Formula, Space group, Method, Result
Sr7Ni2O12 (strontium nickel oxide), #155, hybrid DFT (HSE06), maximum local magnetic moment 0.32 μB; saturation magnetization 0.08 T; energy of the lowest non-ferromagnetic order relative to the ferromagnetic state 5 meV per magnetic atom
LiMn6Ge4Bi2, #38, DFT (r2SCAN), maximum local magnetic moment 3.56 μB; saturation magnetization 0.00 T; spin polarization ratio at the Fermi energy (absolute value) 0.0 %; energy of the lowest non-ferromagnetic order relative to the ferromagnetic state -14.1 meV per magnetic atom